Computed values

With PBE+D3(BJ), we obtain for a neutral Na vacancy in NaLiO (P63/mmc) (24-atom cell, from the pure elements) (remark: doubtful: it includes the strain energy of another functional's geometry) a formation energy of 2.78 eV. With DFT-LDA, we obtain for a neutral interstitial oxygen atom (O<sub>i</sub>) in carbon (C) (Fmmm) (48 atoms per supercell, pure elements as reference) (remark: doubtful: it includes the strain energy of another functional's geometry) a formation energy of 0.95 eV.